Simulation summary

| Formula | Symmetry | Case | Method | Remark | Result |
|---|---|---|---|---|---|
| SnAg4In3 | P-6m2 | - | AM05 | doubtful | density of states within about 0.2 eV of the Fermi level 0.437 states/eV per atom |
| Zn2HfO4 | C2/m | - | HSE06 hybrid DFT | - | shortest distance from Zn to its first shell of neighbours 1.897 Å; longest distance from Zn to its first shell of neighbours 2.051 Å |
| intermetallic Y₄Pd₃PtBi₄ | P4̄3m | - | GGA-PBEsol | - | lowest optical phonon at the zone centre (negative if imaginary) 77.60 cm⁻¹ |
| YCoC (yttrium cobalt carbide) | P4₂/mmc | - | GGA-PBEsol | - | volume 14.6 Å³/atom |
| Sn₂BiSbSe₅ | Cm | - | HISS | - | volume 29.7 Å³/atom |
| Ag₄Cl₃Br | I4̄2m | - | r2SCAN meta-GGA | - | volume 27.7 Å³/atom |
| BaSnF₆ (barium tin fluoride) | Fm3̄m | (001) plane strained biaxially by -1.6% | r2SCAN meta-GGA | without LO-TO splitting | highest zone-center phonon frequency 622 cm-1 |
| CsCaTlF4 | I4mm | - | HSE06 hybrid DFT | - | volume 21.0 Å³/atom |
| Rb2NaAgTiS4 | C222 | - | HLE17 | - | hole mass (harmonic mean over directions) 1.422 m_e |
| intermetallic La₂GaSn | Amm2 | constrained to the Sr₂GaSn lattice | HSE06 hybrid DFT | - | computed band gap 0.00 eV |
| Pb₂TiSe₂S₂ | Fmm2 | - | HSE06 hybrid DFT | - | mean electron effective mass 0.29 m_e |
| MgInF₆ (magnesium indium fluoride) | Fm3̄m | - | GGA-PBEsol | without LO-TO splitting | highest zone-center phonon frequency 557 cm-1 |
| Ga₂PSb | C2/m | - | SOGGA11 | - | formation energy -0.11 eV/atom |
| La₂Rh₄ZnGe₃ (lanthanum rhodium zinc germanide) | P4̄m2 | - | MACE-MPA-0 (machine-learned potential) | - | bulk modulus 109 GPa |
| Ga₃AlP₄ (gallium aluminum phosphide) | P4̄m2 | - | optB88-vdW | - | computed smallest direct gap 1.702 eV |
| LiCuAl₂Se₄ (lithium copper aluminum selenide) | I4̄ | - | PET-MAD-S 1.6+D3(BJ) (machine-learned potential) | - | volume 21.9 Å³/atom |